compound; space group; functional; bulk modulus [GPa]
K23Tl(CN2)12; Cm; DFT-r2SCAN; 34
Sr4PtO6; R-3c; DFT-r2SCAN; 105